DFT results

| crystal | symmetry | system | method | remark | result |
|---|---|---|---|---|---|
| (100)-oriented CdO3Sr2 surface | Immm, #71 | 10.6 Å thick | hybrid DFT (HSE06) | - | mean NN distance 2.297 Å; geometric slab thickness excluding atomic radii 8.993 Å; shortest interatomic distance d_min 2.165 Å |
| BaPd2Sr2 | Cmc21, #36 | - | DFT (PBEsol) | - | lowest optical-branch frequency at the BZ center (negative for an imaginary mode) 34.26 cm⁻¹ |
| As3Ga4N | Amm2, #38 | neutral Li at an interstitial site (Li_i), periodic cell with 32 atoms | hybrid DFT (HSE06) | - | density of states within about 0.4 eV of the Fermi energy 0.075 states/eV per atom |
| BrLa5Sn3 | P63/mcm, #193 | neutral missing Sn atom (VSn), periodic cell with 36 atoms | DFT-LDA | - | density of states within about 0.4 eV of the Fermi energy 0.876 states/eV per atom |
| S6Sc5 | C2/m, #12 | Mo substituting for Sc (MoSc) (site 3 of 3), 1 in every 15 substituted | hybrid DFT (HSE06) | - | substitution energy E_sub 3.96 eV |
| BaO6V2 | C2/m, #12 | neutral missing vanadium atom (Va_V), 27-atom supercell, referenced to the pure elements | hybrid DFT (HSE06) | doubtful: it includes the strain energy of another functional's geometry | formation energy 11.99 eV |
| Ca2GaIn3Zn4 | P-4m2, #115 | neutral antisite Ga on the In sublattice (GaIn) (5-fold site), 30-atom supercell, referenced to the pure elements | r2SCAN+D3(BJ)-ATM | doubtful: it includes the strain energy of another functional's geometry | formation energy -0.19 eV |
| (11-20)-oriented BaCu2Si surface | P63/mmc, #194 | 10.3 Å thick | DFT-LDA | doubtful | density of states within about 0.2 eV of the Fermi energy 0.353 states/eV per atom |
| Cu4K2Nb2Se7Te | P1, #1 | small pair separation | hybrid DFT (HSE06) | - | shortest Te–Te distance 3.967 Å |
| RhSnZn | F-43m, #216 | - | HISS | - | theoretical band gap 0.00 eV |
| (001)-oriented Mg2PtSr surface | Cmcm, #63 | 16.2 Å thick | DFT (r2SCAN) | - | density of states within about 0.2 eV of the Fermi energy 0.522 states/eV per atom |
| kesterite Cu2GeTe4Zn | - | Co substituting for Zn (CoZn), 1 in every 4 substituted | hybrid DFT (HSE06) | doubtful: it includes the strain energy of another functional's geometry | substitution energy E_sub 0.24 eV |